{"compound": "NiVSe2", "space_group": "P21/m", "method": "r2SCAN", "μ_0M_s [T]": 0.17, "spin polarization P at the Fermi energy [%]": 80}
{"compound": "orthorhombic magnesium cobalt rhodium antimonide (Mg2CoRhSb2)", "space_group": "Ibam, No. 72", "method": "r2SCAN", "K0 [GPa]": 84}
{"compound": "Y8CuAl2", "space_group": "C2/m", "method": "r2SCAN", "Bader partial charge averaged over Y sites [e]": 0.95, "Bader partial charge averaged over Cu sites [e]": -2.58, "Bader partial charge averaged over Al sites [e]": -2.53}
{"compound": "Sc2ZrIr3", "space_group": "P4/mmm", "method": "r2SCAN", "absorptive part of the interband relative permittivity at 0.5 eV": 37, "absorptive part of the interband relative permittivity at 0.75 eV": 39, "absorptive part of the interband relative permittivity at 1 eV": 37, "absorptive part of the interband relative permittivity at 1.25 eV": 32, "absorptive part of the interband relative permittivity at 1.5 eV": 29, "absorptive part of the interband relative permittivity at 2 eV": 16}
{"compound": "orthorhombic InSn4 intermetallic", "space_group": "Immm, No. 71", "method": "r2SCAN", "absorptive part of the interband relative permittivity at 0.5 eV": 117, "absorptive part of the interband relative permittivity at 0.75 eV": 50, "absorptive part of the interband relative permittivity at 1 eV": 36, "absorptive part of the interband relative permittivity at 1.25 eV": 32, "absorptive part of the interband relative permittivity at 1.5 eV": 34, "absorptive part of the interband relative permittivity at 2 eV": 29}
{"compound": "monoclinic potassium cerium actinium sulfide (K3Ce2AcS6)", "space_group": "C2/m, No. 12", "method": "r2SCAN+rVV10", "me* [m_0]": 8.60}
{"compound": "orthorhombic Mg5Ir2Cu intermetallic", "space_group": "Pbam, No. 55", "method": "r2SCAN", "mean Bader atomic volume of magnesium [Å^3]": 5.8, "mean Bader atomic volume of iridium [Å^3]": 37.2, "mean Bader atomic volume of copper [Å^3]": 24.4}
{"compound": "cubic Co3Ni intermetallic", "space_group": "Pm-3m, No. 221", "method": "r2SCAN", "mean Bader atomic volume of cobalt [Å^3]": 10.6, "mean Bader atomic volume of nickel [Å^3]": 11.0}
{"compound": "hexagonal Zr3PdPt2Al3 intermetallic", "space_group": "P-62m, No. 189", "method": "r2SCAN", "average interband contribution to Im(ε) in the 800–2500 nm range": 27}
{"compound": "Ti3IrSe6", "space_group": "R-3", "method": "r2SCAN", "stiffness coefficient c15 [GPa]": -4.1}
{"compound": "tetragonal CeOF", "space_group": "P4/nmm, No. 129", "method": "r2SCAN+U", "magnetic moment per atom [Bohr magnetons per atom]": 0.3}
{"compound": "tetragonal SrAu2GaSn intermetallic", "space_group": "I-4m2, No. 119", "method": "r2SCAN", "number of 5d electrons per gold atom in filled states": 9.7, "occupied Au 5d band center relative to the Fermi level [eV]": -4.97, "number of 4s electrons per gallium atom in filled states": 1.5, "occupied Ga 4s band center relative to the Fermi level [eV]": -5.96, "number of 4p electrons per gallium atom in filled states": 2.4, "occupied Ga 4p band center relative to the Fermi level [eV]": -3.27}